DFT results

Au2CoSn (C2/m), at 0.5 GPa | PBE (remark: doubtful: it relaxed to a cell whose proportions differ from the given one's by over 8%) | net magnetization 0.48 μB/atom
MnNiCl2I2 (No. 8), +2.4% [001] uniaxial strain | HSE06 | net magnetization 1.17 μB/atom
orthorhombic iron selenide (No. 67), (001) biaxial strain, ε = -1.5% | r²SCAN+rVV10 | net magnetization 0.00 μB/atom
MnGa2SiO6 (No. 187) | PBEsol | net magnetization 0.44 μB/atom
VSe (P63/mmc), on the lattice of NiSe | PBE (remark: doubtful) | net magnetization 0.78 μB/atom
CrTiCN (No. 8), +2.4% [010] uniaxial strain | LAK | net magnetization 0.00 μB/atom
MnFePtPd (No. 65) | LDA (VWN) | net magnetization 1.74 μB/atom
Ni3Fe (No. 166), (0001) biaxial strain, ε = +3% | PW91 | net magnetization 1.14 μB/atom; vs experimental value: unstrained Ni3Fe (Cu3Au type, Pm-3m): saturation moment per atom 1.2 μB (ordered, approximate)